Calculated properties

A Zn atom (with a share of the trapped electrons; neighbours O at 1.93 and 1.96 Å; nearest metal In at 2.60 Å; 1.67 Å from the defect) at an O vacancy (charge 0; the missing O was bonded to 1 In, 1 Ga and 1 Zn; nearest metals Zn at 1.7 Å, In at 1.7 Å, Ga at 2.8 Å, In at 3.1 Å and Ga at 3.3 Å) in reduced-density amorphous InGaZnO4 (ρ = 5.24 g cm⁻³) was studied in LAK on r2SCAN geometries (remark: such values missed their lab check; a learned potential made the glass), where its quadrupole coupling C_Q of ⁶⁷Zn equals 44.2 MHz and its field-gradient asymmetry η equals 0.23.